We ran PBEsol on intermetallic Pd5Ga [P-62m] and found that its phonon-limited resistivity at 300 K is 14.1 μΩ cm.